| Compound | Space group | Case | Method | Remark | Result |
|---|---|---|---|---|---|
| M-phase (P21/c) HfO2 (-111) film with 5 layers of metal ions and vacuum on both sides | - | in-plane lattice relaxed, with areas as cut, bare | r2SCAN+rVV10 | this method missed its lab check | change from the bulk in the spacing between cation layers 1 and 2 (counted from the surface, mean of both faces) 1.0 %; change from the bulk in the spacing between cation layers 2 and 3 (counted from the surface, mean of both faces) 0.8 % |
| amorphous SiO2 with 4.1 OH per nm² | - | reaction O-H* + MoCl5 → O-MoCl4* + HCl at a full inhibitor layer of butyl(dimethylamino)dimethylsilane (bound by SiMe2(nBu)(NMe2) + H* → SiC6H15* + C2H7N; 2.1 per nm²), 1.45 nm² cell | optB88-vdW//r2SCAN+rVV10 | not checked against measurements; from a constrained structure, not a true saddle; one patch of a glass that a learned potential made; the slab has a lower form | transition-state energy (relative to the separated reactants) 0.40 eV; activation barrier (from the adsorbed state) 1.27 eV; shift of the transition-state energy by the inhibitor (inhibited less uninhibited surface, each at its best site) 1.02 eV |
| RhHF5* + H* → RhF5* + H2* on Rh(111) | - | - | optB88-vdW//rev-vdW-DF2 | the same calculation in rev-vdW-DF2 missed its lab check; only an estimate, as no saddle converged | activation barrier from the separately adsorbed reactants 0.57 eV |
| elementary step CH3C(O)O* + * → CH2C(O)O* + H* on Ir(111) | - | - | RPBE//rev-vdW-DF2 | - | activation barrier from the adsorbed reactant 1.68 eV |
| amorphous gallium-zinc oxide (1:2 Ga:Zn) | - | Zn atom (bonded to 4 O at 1.91 to 2.07 Å), defect-free, quenched sample 2 | r2SCAN with semicore states | such values missed their lab check; a learned potential made the glass | quadrupole coupling C_Q of ⁶⁷Zn -20.5 MHz |
| intermediate of the gas-phase ligand exchange Ir(EtCp)(chd) + AlH3 → IrH(chd) + AlH2(EtCp) | - | singlet, with both the old and the new bonds; chd: 1,3-cyclohexadiene | ωB97X-D3(BJ) | - | Ir-C distance (bond that the reaction breaks) 2.33 Å; Ir-C Mayer bond order (bond that the reaction breaks) 0.83; Al-H distance (bond that the reaction breaks) 1.91 Å; Al-H Mayer bond order (bond that the reaction breaks) 0.39; Ir-H distance (bond that the reaction forms) 1.68 Å; Ir-H Mayer bond order (bond that the reaction forms) 0.55 |
| SiI3N(C(CH3)(NCH(CH3)2))(CH(CH3)2) on Si-terminated NiSi2(111) | - | - | rev-vdW-DF2 | a lower, chelated state may have been missed | longest C-C bond length within the adsorbate 1.53 Å; longest C-N bond length within the adsorbate 1.50 Å; N-Si bond length within the adsorbate 1.71 Å; longest Si-I bond length within the adsorbate 2.51 Å |
| the gas-phase dissociative electron attachment e⁻ + WCl2 → WCl⁻ + Cl | - | - | PBE0-D3(BJ)//ωB97X-D3(BJ) | not checked against measurements; a ground state's spin is unsure | thermochemical threshold energy at 0 K 3.14 eV |
| CoSi | P213 | shear displacement by [100] across the (001) plane, between atomic planes 1.28 Å apart | LDA on r2SCAN geometries | not checked against measurements | unstable stacking fault energy (relaxed only along the normal) 2454 mJ/m² |
| gas-phase dissociative ionization e⁻ + FeCpH(CO) → FeCp(CO)⁺ + H + 2 e⁻ | - | - | PBE0-D3(BJ)//ωB97X-D3(BJ) | not checked against measurements; a ground state's spin is unsure | thermochemical threshold energy at 0 K 9.16 eV |
| full-Heusler Au2ScAl | - | - | RPBE + Boltzmann transport with electron-phonon scattering | the same calculation in r2SCAN missed its lab check; the phonons aren't converged | phonon-limited resistivity at 295 K 33.4 μΩ cm; electron mean free path at 295 K, as ρλ over the phonon-limited resistivity 3.16 nm |
| amorphous InGaZnO4 cooled from the melt at 3 K/ps | - | O atom (bonded to 1 In, 1 Ga and 1 Zn; 3.53 Å from the defect) at interstitial H (charge +1; as a hydroxyl; nearest metals Zn at 2.4 Å, Zn at 2.5 Å, In at 2.6 Å, Ga at 2.9 Å and In at 3.0 Å) | r2SCAN | such values missed their lab check; a learned potential made the glass; includes a lasting rearrangement of the glass | quadrupole coupling C_Q of ¹⁷O 4.57 MHz; field-gradient asymmetry η 0.86 |